First-principles data

[SevenNet-0 (machine-learned potential)] V2WB6 (#191), neutral vacancy on the boron sublattice, pure-element reservoirs, 27-atom supercell: energy of formation = 0.1 eV
[MACE-MPA-0 (machine-learned potential)] Mg2Ga (#194), calcium substitutional on magnesium, 1 in every 36 substituted: substitution energy = -0.4 eV
[vdW-DF-C09] KOsF6 (R-3), (11-20) surface, 3.8 Å film: magnetization M = 0.4 μ_B/atom
[MACE-MPA-0 (machine-learned potential)] MgScTi4Ni6 (I4/mmm): atomic volume = 14 Å³/atom
[r²SCAN] Au4Cu (I4/mmm), (101) surface, 5.7 Å film: nearest-neighbor distance averaged over all atoms = 2.612 Å, distance between the top and bottom atomic planes of the slab = 3.801 Å, minimum distance between any two atoms = 2.512 Å
[HSE06] magnesium orthosilicate (#164): Hill shear modulus = 70.40 GPa, VRH Young's modulus = 177.4 GPa, elastic stiffness c11 = 180.7 GPa, elastic stiffness c12 = 83.63 GPa, elastic stiffness c13 = 64.49 GPa, elastic stiffness c33 = 359.0 GPa [observed: Mg2SiO4 (olivine, Pnma): shear modulus = 80 GPa; Mg2SiO4 (orthorhombic, Pnma): Young's modulus = 201 GPa (293 K, polycrystal average from single-crystal data)]
[PET-MAD-S 1.6 (machine-learned potential)] gold (#225), substitutional yttrium dopant, 1 in every 27 substituted: substitution energy = -2.7 eV
[r²SCAN] Sc4InGaN6 (#6), carbon substitutional on nitrogen (next to 1 In and 5 Sc), 1 in every 12 substituted: substitution energy = 3.9 eV
[PBEsol] SrMg2P2O8 (#147): atomic volume = 14 Å³/atom
[r²SCAN] AlB2P2As (#5), (100)-oriented surface, d_slab = 5.1 Å: VBM depth below vacuum = 5.2 eV
[PBEsol+DMFT] LaCrAs2 (#166), (11-20)-oriented surface, d_slab = 8.0 Å: largest paramagnetic-state d-shell local moment at long times = 3.859 μB, highest instantaneous on-site magnetic moment of the d electrons = 4.019 μB
[r²SCAN] SrCaIr2Si2 (#99), cobalt substitutional on iridium, 1 in every 8 substituted: substitution energy = 1.2 eV